* (0001) NbNi3 surface (space group R-3m, No. 166), d_slab = 19.2 Å: hybrid DFT (HSE06) calculated energy band gap 0.00 eV
* MnCo4Ni4, (100) film, about 11 Å thick (on the ordered crystal's own axes), with Fe for the outermost Ni: hybrid DFT (HSE06) calculated energy band gap 0.00 eV